Calculated properties

[MACE-MPA-0 (machine-learned potential)] HfZrTiN₃ [P3m1], substitutional Mn on the Ti site (Mn(Ti)), substituted fraction x = 1/4: substitution energy = 3.17 eV